Calculated properties

Li2Mg3Hg3SiS9 (100) in Cm, #8 by DFT-r2SCAN (remark: may be polar) -> surface energy 0.46 J m⁻²
NaTaTe2 (10-1) in P2_1/m, #11 by r2SCAN+rVV10 -> surface energy 0.42 J m⁻²
Nb4SiS4 (210) in I4/mcm, #140 by DFT-PBEsol -> surface energy 0.01 J m⁻²
Zn2SnS4 (001) in I-4, #82 by DFT-r2SCAN -> surface energy 0.56 J m⁻²
PbY8Ta3O21 (100) in C2, #5 by DFT-r2SCAN -> surface energy 1.61 J m⁻²
Ba3SrRu2O9 (10-10) in P6_3/mmc, #194 by DFT-r2SCAN -> surface energy 0.93 J m⁻²
MnCo5Pt4 in C2, (11-1) surface by DFT-r2SCAN -> surface energy 1.89 J m⁻²
CaCd2Si2I6F8 (01-11) in P-3, #147 by DFT-r2SCAN -> surface energy 0.06 J m⁻²
Ti2Ag3C in P-3m1, (0001) surface by DFT-r2SCAN -> surface energy 0.86 J m⁻²
BaBi2S4 in Pnma, (100) surface by DFT-r2SCAN -> surface energy 0.41 J m⁻²
Zn2AuInS4 (11-20) in R-3m, #166 by DFT-r2SCAN -> surface energy 0.48 J m⁻²
α-moly disilicide (103) by DFT-r2SCAN -> surface energy 2.42 J m⁻²
Li4CaMg2Ge2N6 (001) in P-1, #2 by DFT-r2SCAN -> surface energy 1.00 J m⁻²
HfZrC (100) in F-43m, #216 by DFT-r2SCAN -> surface energy 1.93 J m⁻²
TaNi5Te2 in I4/mmm, (001) surface, no spin by DFT-r2SCAN -> surface energy 0.09 J m⁻²
IrSiS in P21/c, (100) surface by r2SCAN+rVV10 -> surface energy 1.06 J m⁻²
CsAcO2 in P63/mmc, (0001) surface by r2SCAN+rVV10 (remark: may be polar) -> surface energy 1.35 J m⁻²
In2SbAs in P41212, (201) surface by r2SCAN+rVV10 -> surface energy 0.47 J m⁻²
BaNd4Os5Si15 in I4, (110) surface by DFT-r2SCAN -> surface energy 1.45 J m⁻²
MnGaO3 (1-10) in P-1, #2 by DFT-r2SCAN -> surface energy 1.07 J m⁻²
HfZr2Si (111) in P4_2/n, #86 by DFT-r2SCAN -> surface energy 2.04 J m⁻²
Ca3Sn2Te4 (0001) in R-3m, #166 by DFT-r2SCAN -> surface energy 0.45 J m⁻²
Ti7WRu6 in R-3, (10-11) surface by DFT-r2SCAN -> surface energy 3.01 J m⁻²
AlHfTaN4 (10-1) in P2_1/c, #14 by DFT-r2SCAN -> surface energy 1.72 J m⁻²
Zn15Sn(CN2)16 (10-1) in C2, #5 by DFT-r2SCAN -> surface energy 1.43 J m⁻²
Y2AlThN4H (111) in I4/mcm, #140 by DFT-r2SCAN -> surface energy 1.60 J m⁻²
Na2Li2Sr2CaSi2N6 (20-1) in Cm, #8 by DFT-r2SCAN (remark: may be polar) -> surface energy 0.73 J m⁻²
MgZn2Be3S6 (100) in Pna2_1, #33 by DFT-r2SCAN -> surface energy 0.54 J m⁻²
Na7Mg8CdOF23 (10-1) in Pm, #6 by DFT-r2SCAN -> surface energy 0.70 J m⁻²
Ba2Te3Se3 (20-1) in Cm, #8 by DFT-r2SCAN -> surface energy 0.31 J m⁻²
GaSCl in P3m1, (0001) surface by r2SCAN+rVV10 (remark: may be polar) -> surface energy 0.19 J m⁻²
Sc2TiTa2N5 (01-15) in R-3m, #166 by DFT-r2SCAN -> surface energy 2.00 J m⁻²